Task: estimate the LDA result for GeGaAsTe (space group P3m1) (remark: doubtful: it relaxed to a cell whose proportions differ from the given one's by over 8%).
Answer: enthalpy of formation -0.12 eV/atom

Task: estimate the r2SCAN result for RbMg3ZnPAs2 (space group Pmm2).
Answer: enthalpy of formation -0.71 eV/atom

Q: What does r2SCAN give for ZrCuAl2 (space group Cmcm)?
A: The enthalpy of formation is -0.45 eV/atom.

Task: estimate the r2SCAN result for LaPtGa3 (space group I4mm).
Answer: enthalpy of formation -0.92 eV/atom